DFT results

r²SCAN gives monoclinic AlCs3Ge2O7 (C2/c) a shear modulus of 13.8 GPa, a Young's modulus of 36.4 GPa, a Poisson ratio of 0.32, a density of 4.42 g/cm³, a hydrostatic bulk modulus of 32.7 GPa and a universal anisotropy index of 1.6. r2SCAN+U+rVV10 shifted to the HSE06 gap predicts that monoclinic Cl6MnNb (C2/c) has a refractive index at 589 nm (along b) of 1.58, a refractive index at 589 nm (at 20° from a) of 1.79 and a refractive index at 589 nm (at 20° from c) of 1.93. r²SCAN gives tetragonal Cu3Ge4La2Pd (P-4m2) an electrons per atom (filled shells, La 5d) of 2.2, a band centre from the Fermi level (filled shells, La 5d) of -2.63 eV, an electrons per atom (filled shells, La 4f) of 0.2, a band centre from the Fermi level (filled shells, La 4f) of -1.90 eV, an electrons per atom (filled shells, Pd 4d) of 9.2 and a band centre from the Fermi level (filled shells, Pd 4d) of -3.43 eV. r²SCAN gives BaAg2MgV2O8 (P-3) an electrons per atom (filled shells, O 2p) of 5.0 and a band centre from the valence band top (filled shells, O 2p) of -2.83 eV. r2SCAN+rVV10 gives monoclinic cyanobenzene (C7H5N) (C2/c) a nearest neighbours (C–H) of 1.08 Å, a nearest neighbours (C–C) of 1.21 Å and a nearest neighbours (C–N) of 1.34 Å. r²SCAN predicts that hexagonal CaGaPt (P63/mmc) has a reflectance (450 nm) of 54 %, a reflectance (550 nm) of 55 %, a reflectance (633 nm) of 54 % and a reflectance (650 nm) of 56 %. r²SCAN gives tetragonal CeLa4N5 (I4) a colour CIELAB (L*) of 58, a colour CIELAB (a*) of -4, a colour CIELAB (b*) of -2 and a colour CIELAB (C*) of 4. r²SCAN gives orthorhombic Na2Tl (C2221) a states at the Fermi level of 0.14 per eV per atom. r2SCAN + spin-orbit coupling gives triclinic CsH3P2O7·H2O (P-1) a r2SCAN gap with the coupling of 6.39 eV. r²SCAN gives tetragonal FeMnP2Zr (I-4m2) (remark: metallic, and in good metals electrons carry most of the heat) a bulk over shear modulus of 1.73, a longitudinal sound speed of 7.44 km/s, a transverse sound speed of 4.25 km/s, a mean sound speed of 4.73 km/s, a Debye temperature of 600 K and a minimum lattice thermal conductivity of 1.6 W/(m K). r2SCAN+U predicts that rhombohedral Cd2MgO6Pu (R3) has a mean Bader basin volume (Mg) of 4.7 Å³, a mean Bader basin volume (Cd) of 14.8 Å³, a mean Bader basin volume (Pu) of 13.5 Å³ and a mean Bader basin volume (O) of 13.2 Å³. r²SCAN predicts that monoclinic Nb3S4 (C2/m) has a plasma frequency of 0.96 eV, a rms Fermi velocity of 2.25 ×10⁵ m/s, a resistivity times mean free path of 137 ×10⁻¹⁶ Ω m², a lowest plasma frequency of 0.43 eV, a highest plasma frequency of 1.30 eV and a resistivity times mean free path along best axis of 78.3 ×10⁻¹⁶ Ω m². r²SCAN predicts that Ba3Al2HfO8 (P-3m1) has a bulk over shear modulus of 1.81, a longitudinal sound speed of 5.67 km/s, a transverse sound speed of 3.20 km/s, a mean sound speed of 3.56 km/s, a Debye temperature of 428 K and a minimum lattice thermal conductivity of 1.1 W/(m K). r²SCAN gives monoclinic Al4Au7Y3 (C2/m) an interband ε2 (3 eV) of 8.3 and an interband ε2 (5 eV) of 7.7. r²SCAN gives Nb2VSn (P42/mmc) a states at the Fermi level per eV per atom of its element (Nb 4d) of 1.56, a states at the Fermi level per eV per atom of its element (V 3d) of 1.51, a states at the Fermi level per eV per atom of its element (Sn 5s) of 0.024 and a states at the Fermi level per eV per atom of its element (Sn 5p) of 0.23. r²SCAN gives tetragonal AlNb14Sn (P4/mmm) a bulk modulus of 168 GPa. r2SCAN+rVV10 predicts that orthorhombic CuFrSe3U (Cmcm) has a mean electron mass of 3.00 electron masses. r²SCAN predicts that trigonal GaLaNiPd (P-3m1) has an interband ε2 (0.5 eV) of 79, an interband ε2 (0.75 eV) of 38, an interband ε2 (1 eV) of 23, an interband ε2 (1.25 eV) of 16, an interband ε2 (1.5 eV) of 14 and an interband ε2 (2 eV) of 13. r²SCAN predicts that YAgAu2Ga2 (P-3m1) has a wavelength (dip in reflectance) of 400 nm and a reflectance (dip in reflectance) of 42 %. HSE06 gives TlGaAl2Cl8 (P-3m1) a calculated band gap of 5.21 eV. r²SCAN predicts that hexagonal B6CrHf2 (P6/mmm) has a states at the Fermi level per eV per atom of its element (Hf 5d) of 0.18, a states at the Fermi level per eV per atom of its element (Cr 3d) of 0.52 and a states at the Fermi level per eV per atom of its element (B 2p) of 0.043. r²SCAN gives LiCuNp2O2Se2 (P-4m2) a mean Bader charge (Li) of 0.87 e, a mean Bader charge (Cu) of 0.25 e, a mean Bader charge (Np) of 2.02 e, a mean Bader charge (O) of -1.34 e and a mean Bader charge (Se) of -1.24 e. r²SCAN gives DyRh3Si2 (P6/mmm) a mean interband ε2 from 800 to 2500 nm of 30. HSE06 predicts that triclinic AgBr6KSn2 (P1) has a calculated least direct gap of 3.18 eV, a calculated band gap with spin-orbit coupling of 3.06 eV and a calculated least direct gap with spin-orbit coupling of 3.07 eV.